At the r²SCAN level, Zr69W19B7P5 metallic glass (remark: a learned potential made the glass) shows a Kubo-Greenwood resistivity at 300 K of 166 micro-ohm cm. According to r²SCAN, Cu50Mo50 metallic glass (remark: a learned potential made the glass; the alloy has partly unmixed; some cells are partly ordered) has a Kubo-Greenwood resistivity at 300 K of 125 micro-ohm cm. According to r²SCAN, Ca60Al20Ga20 metallic glass (remark: a learned potential made the glass) has a Kubo-Greenwood resistivity at 300 K of 282 micro-ohm cm. At the r²SCAN level, amorphous Ta62Nb23B8Pd7 (remark: a learned potential made the glass) shows a Kubo-Greenwood resistivity at 300 K of 149 micro-ohm cm. According to r²SCAN, amorphous W70Si30 (remark: a learned potential made the glass) has a Kubo-Greenwood resistivity at 300 K of 173 micro-ohm cm. At the r²SCAN level, Zr54Ti24Ni22 metallic glass (remark: a learned potential made the glass) shows a Kubo-Greenwood resistivity at 300 K of 166 micro-ohm cm. At the r²SCAN level, Cu58Zr42 metallic glass (remark: a learned potential made the glass) shows a Kubo-Greenwood resistivity at 300 K of 179 micro-ohm cm. According to r²SCAN, Cu75La25 metallic glass (remark: a learned potential made the glass) has a Kubo-Greenwood resistivity at 300 K of 131 micro-ohm cm. According to r²SCAN, Mo52W33B15 metallic glass (remark: a learned potential made the glass) has a Kubo-Greenwood resistivity at 300 K of 134 micro-ohm cm. According to r²SCAN, Ni50Ta30B20 metallic glass (remark: a learned potential made the glass) has a Kubo-Greenwood resistivity at 300 K of 184 micro-ohm cm. According to r²SCAN, amorphous Zr62Nb22P10Si6 (remark: a learned potential made the glass) has a Kubo-Greenwood resistivity at 300 K of 168 micro-ohm cm. At the r²SCAN level, Zr62Cu38 metallic glass (remark: a learned potential made the glass) shows a Kubo-Greenwood resistivity at 300 K of 163 micro-ohm cm.